Ca₃AsSb [Pmm2]
functional: LAK
E_form: -1.00 eV atom⁻¹